Calculated properties

We ran transition-state theory on r2SCAN+rVV10 on bis(ethylcyclopentadienyl)ruthenium adsorbed on a full inhibitor layer of butyl(dimethylamino)dimethylsilane (bound by SiMe2(nBu)(NMe2) + H* → SiC6H15* + C2H7N; 2.1 per nm²), less one molecule per cell, on OH-terminated amorphous SiO2 (4.1 OH nm⁻²) (1.45 nm² surface unit cell, gas-phase pressure of 10 Pa) (remark: not checked against measurements; one patch of a glass that a learned potential made; the slab has a lower form; with estimated vibrations) and found that its log10(equilibrium coverage) of the molecularly adsorbed species at 250 °C, as a fraction of sites and with reactions neglected is -4.4. When MoCl5 adsorbed on a full inhibitor layer of butanal (bound by butanal → C4H7O* + ½ H2; 3.8 per nm²) on bare Ru(0001) (1.57 nm² cell, gas at 10 Pa) is calculated with transition-state theory on rev-vdW-DF2//r2SCAN+rVV10 (remark: not checked against measurements; it binds more strongly between the inhibitors; the adsorbed precursor is ionized, so this holds only at about one per cell; with estimated vibrations), the log10(equilibrium coverage) of the molecularly adsorbed species at 400 °C, as a fraction of sites and with reactions neglected is -5.3. When (1-ethyl-1,4-cyclohexadiene)(ethylbenzene)ruthenium adsorbed on β-phase Si3N4(0001) covered by 6.0 OH and 6.0 NH per nm² (1.50 nm² surface unit cell, gas-phase pressure of 10 Pa) is calculated with transition-state theory on rev-vdW-DF2//r2SCAN+rVV10 (remark: not checked against measurements; the slab has a lower form), the log10(equilibrium coverage) of the molecularly adsorbed species at 250 °C, as a fraction of sites and with reactions neglected is -8.2.